Calculated properties

| Crystal | Space group | Theory | Remark | Result |
|---|---|---|---|---|
| MoCrYO6 | No. 163 | r2SCAN + SOC | - | orbital moments (spins along c, Cr) -0.027 μB; orbital moments (spins along c, Mo) -0.005 μB; orbital moments (spins along [1 −1 0], Cr) -0.025 μB; orbital moments (spins along [1 −1 0], Mo) -0.004 μB |
| Al2RuSc5 | No. 55 | r2SCAN | - | quadrupole coupling size (Al) 6.72 MHz; highest NQR line (Al) 2.00 MHz |
| Ga2Pd7Ba3 | No. 166 | r2SCAN | - | absorption of a small sphere in water (400 to 700 nm) 17 μm²/μm³; absorption of a small sphere in water (700 to 1350 nm) 6.9 μm²/μm³ |
| Fe2MnB4 | No. 71 | r2SCAN | - | magnetic moment 0.00 μB/atom |
| PdZn2Al | P4/mmm | r2SCAN | - | resistivity times mean free path along worst axis 10.1 ×10⁻¹⁶ Ω m² |
| Ga8Au3Tb3 | No. 71 | r2SCAN | - | nearest neighbours (Ga–Ga) 2.47 Å; nearest neighbours (Au–Ga) 2.58 Å; nearest neighbours (Tb–Ga) 3.08 Å |
| PbNa2RbF8 | No. 10 | r2SCAN shifted to the HSE06 gap | - | refractive index at long wavelengths 1.44; electronic permittivity 2.07; refractive index at 589 nm 1.45; birefringence at long wavelengths 0.112; birefringence at 589 nm 0.130; Abbe number 39 |
| GaNiMgSc | No. 216 | r2SCAN | - | reflectance (450 nm) 36 %; reflectance (550 nm) 38 %; reflectance (633 nm) 43 %; reflectance (650 nm) 46 % |
| Ca2Pt2Ge | C2/c | r2SCAN | - | formation energy -1.03 eV/atom |
| PaAlMnO5 | No. 15 | r2SCAN+U | - | magnetic moment 0.00 μB/atom |
| SnCuMg | No. 189 | r2SCAN | - | colour CIELAB (L*) 87; colour CIELAB (a*) -3; colour CIELAB (b*) 0.00; colour CIELAB (C*) 3 |
| NaGeCO7P | No. 11 | r2SCAN | - | electron mass (along b) 0.55 m_e; electron mass (at 5° from c) 0.73 m_e; electron mass (at 5° from the normal to the bc plane) 0.95 m_e |
| CaGeO4H2 | No. 9 | r2SCAN shifted to the HSE06 gap | - | onset of direct absorption at 1 per μm 6.05 eV; calculated onset above band gap 0.23 eV; onset of direct absorption at 10 per μm 6.81 eV; direct absorption at 589 nm 0.00 per μm; efficiency of an ideal solar cell 0.5 μm thick by direct absorption 0.0 % |
| OsAg3I2F6 | No. 12 | HSE06 | - | calculated band gap 1.95 eV |
| GaZn2La3 | No. 65 | r2SCAN | - | volume 26.6 Å³/atom |
| MnNbZr | No. 74 | r2SCAN | - | shear modulus 57.6 GPa; Young's modulus 148 GPa; Poisson ratio 0.29; density 7.23 g/cm³; hydrostatic bulk modulus 115 GPa; universal anisotropy index 0.09 |
| NiYAs | No. 187 | r2SCAN | - | absorption of a small sphere in water (400 to 700 nm) 20 μm²/μm³; absorption of a small sphere in water (700 to 1350 nm) 6.0 μm²/μm³ |
| Mo2V13 | No. 2 | r2SCAN | - | shear modulus 55.4 GPa; Young's modulus 150 GPa; Poisson ratio 0.35; density 6.90 g/cm³; hydrostatic bulk modulus 166 GPa; universal anisotropy index 0.70 |
| IrY2LiO6 | No. 14 | HSE06 | - | sizes of the largest moments within atomic spheres (Ir) 0.89 μB; sizes of the largest moments within atomic spheres (O) 0.18 μB |
| Ti6Ge2Sb | No. 189 | r2SCAN | metallic, and in good metals electrons carry most of the heat | bulk over shear modulus 2.08; longitudinal sound speed 6.04 km/s; transverse sound speed 3.27 km/s; mean sound speed 3.65 km/s; Debye temperature 421 K; minimum lattice thermal conductivity 1.1 W/(m K) |
| LaHfAu2Ga2 | P-6m2 | r2SCAN | - | states at Fermi level with spin-orbit coupling 0.49 per eV per atom |
| ThCuI | No. 164 | r2SCAN+rVV10 | - | volume 29.4 Å³/atom |
| TlYB2O6 | No. 148 | r2SCAN | - | distance to the next valence band 0.34 eV |
| ZnPO3F | No. 2 | r2SCAN | - | electrons per atom (filled shells, F 2p) 5.5; band centre from the valence band top (filled shells, F 2p) -4.95 eV |
| Ti2Se3 | No. 148 | r2SCAN | - | plasma frequency 1.54 eV; rms Fermi velocity 1.88 ×10⁵ m/s; resistivity times mean free path 42.3 ×10⁻¹⁶ Ω m²; lowest plasma frequency 0.83 eV; highest plasma frequency 1.80 eV; resistivity times mean free path along best axis 32.4 ×10⁻¹⁶ Ω m² |
| Tl5At3Br2 | C2/m | r2SCAN+rVV10 | - | electrons per atom (filled shells, Tl 6s) 2.0; band centre from the valence band top (filled shells, Tl 6s) -4.35 eV; electrons per atom (filled shells, Tl 6p) 0.9; electrons per atom (filled shells, At 6p) 5.1; band centre from the valence band top (filled shells, At 6p) -1.52 eV; electrons per atom (filled shells, Br 4p) 5.4 |
| Sc5Se5S2 | No. 12 | r2SCAN | - | unscreened plasma energy of free electrons 1.90 eV; least unscreened plasma energy over polarisations 0.95 eV; lowest plasmon 18.87 eV; sunlight absorbed by an opaque piece 72 %; daylight through a 10 nm film 68 %; width of hyperbolic range 0.09 eV |
| Al2ZnTe2Se2 | No. 5 | HSE06 | - | calculated least direct gap 2.34 eV; calculated band gap with spin-orbit coupling 2.20 eV; calculated least direct gap with spin-orbit coupling 2.20 eV |
| Ca2PdGa10 | I4/mmm | r2SCAN | - | reflectance (450 nm) 60 %; reflectance (550 nm) 62 %; reflectance (633 nm) 60 %; reflectance (650 nm) 58 % |
| NaIF4 | No. 140 | r2SCAN shifted to the HSE06 gap | - | onset of direct absorption at 1 per μm 4.48 eV; calculated onset above band gap 0.18 eV; onset of direct absorption at 10 per μm 6.04 eV; direct absorption at 589 nm 0.00 per μm; efficiency of an ideal solar cell 0.5 μm thick by direct absorption 0.0 % |
| WZrSr2O6 | No. 2 | r2SCAN+U | - | calculated least direct gap 1.22 eV; calculated band gap with spin-orbit coupling 1.02 eV |
| Cu2NpLiP2 | No. 164 | r2SCAN | - | resistivity times mean free path along worst axis 78.5 ×10⁻¹⁶ Ω m²; spin polarisation of current 77 % |